Computed values

compound & space group & case & method & remark & result & experimental value \\
\hline
cubic CdCsI$_{3}$ & Pm-3m & - & r²SCAN & - & lattice constant a 5.982 Å; density 4.856 g/cm³; mean distance to the nearest neighbour 3.239 Å; mean distance from I to its 2 nearest neighbours 2.991 Å & - \\
cubic Si$_{4}$Sn$_{3}$Ge & P-43m & - & PET-OMAD-S (machine-learned potential) & - & shear modulus (Hill average) 31.97 GPa; Young's modulus (Hill average) 81.74 GPa; highest zone-centre vibration of the computed cell 356.8 cm⁻¹; energy of mixing from SiGe and SiSn in the F-43m structure 19.05 meV/atom; Poisson's ratio (Hill average) 0.278; Vickers hardness (empirical estimate) 4.828 GPa & - \\
rhombohedral CuHFCl & R3m & two-dimensional crystal, N = 2 layers & HSE06 & doubtful: the step to a band edge, which was taken from another method's bands, may not hold here & calculated band gap 0.00 eV & - \\
tetragonal NiAs$_{2}$O$_{4}$ & P4$_{2}$/mbc & - & PBEsol & - & lattice constant a 8.156 Å; lattice constant c 5.660 Å & a = 8.22, c = 5.62 Å (Pb3O4 type) \\
orthorhombic Cd$_{2}$PbS$_{3}$ & Imm2 & (100) face, thickness t = 4.2 Å & PBEsol & - & electron affinity 3.15 eV & - \\
rhombohedral NbAlN$_{2}$ & R-3m & (11-20) face, thickness t = 7.2 Å & LDA & - & surface energy 3.25 J/m² & - \\
cubic Si$_{7}$C & P-43m & - & PBEsol & - & density of states within about 0.4 eV of the Fermi level 0.113 states/eV per atom; highest zone-centre vibration of the computed cell 591.4 cm⁻¹; energy of mixing from C and Si in the Fd-3m structure 167.7 meV/atom & - \\
monoclinic GaInS$_{3}$ & Cm & - & PET-OMat-S (machine-learned potential) & - & shear modulus (Hill average) 12.66 GPa; Young's modulus (Hill average) 32.18 GPa & - \\
tetragonal TiZrPb$_{2}$O$_{6}$ & P4mm & - & r²SCAN & - & hole mass (harmonic mean over directions) 0.567 m_e & - \\
CsTlO & P-1 & - & r²SCAN & - & volume 28.6 Å³ per atom & - \\
orthorhombic NiPtSi$_{2}$ & Pmn2$_{1}$ & - & r²SCAN & - & density of states within about 0.2 eV of the Fermi level 0.254 states/eV per atom & - \\
wurtzite SiGe & P6$_{3}$mc & (11-20) face, H-terminated 5.9 Å slab & PBE & - & surface energy relative to the bulk and H2 molecules 0.220 J/m² & - \\
monoclinic Al$_{2}$CuAg & Cm & (010) face, thickness t = 8.9 Å & PET-OMAD-S (machine-learned potential) & - & surface energy 1.21 J/m² & - \\
trigonal GeSi$_{2}$C$_{2}$Sn & P3m1 & N$_{C}$ (next to 3 Si and 1 Sn), 1 out of 8 & PBEsol & - & substitution energy -0.67 eV & - \\
rhombohedral KBr & R-3m & Ba$_{K}$, 6.25% Ba-doped, under -2.4% (111) epitaxial strain & PBE & doubtful: the moment doesn't fit the electron count, so bands are partly filled on this k-mesh & net spin moment of the cell 0.750 μB; largest spin moment on one atom 0.024 μB & - \\
trigonal Cd$_{2}$SrPSb & P3m1 & - & MACE-MPA-0 (machine-learned potential) & - & formation energy -0.53 eV per atom & - \\